Task: estimate the DFT-r2SCAN result for YSn3 on InGaAs2(001).
Answer: interface energy -0.23 J/m²

Task: estimate the DFT-r2SCAN result for the GaN (000-1)–NbSi2 interface.
Answer: interface energy 1.39 J/m²

Q: What does DFT-r2SCAN give for the AlGaAs2 (110)–RhSi interface?
A: The interface energy is 1.23 J/m².

Task: estimate the DFT-r2SCAN result for the GaAs (001)–NbGe2 interface.
Answer: interface energy 1.14 J/m²